Crystal, Case, Functional, Remark, Switching barrier [meV per formula unit], "Energy of the reversed state relative to the start, with the dopants left in place [meV per formula unit]", Spontaneous polarization (half the charge switched along c) [μC/cm²]
"vacancy-compensated La-doped Pca2₁ ZrO₂, La on 6.25% of cation sites and vacancies on 1.56% of O sites", "uniform switching with polar-spacer interchange, (111) film, ε_biax = -1%, one quasirandom Zr₃₀La₂O₆₃ cell", DFT-PBEsol, not checked against measurements, 35.6, 27.6, 47.3